DFT results

| compound | space group | method | ΔH$_{f}$ [eV/atom] | experiment |
|---|---|---|---|---|
| galena (lead(II) sulfide) | Fm-3m, #225 | PET-MAD-S 1.6 (machine-learned potential) | -0.71 | formation enthalpy -100.4 kJ/mol, or -0.5203 eV/atom (298 K) |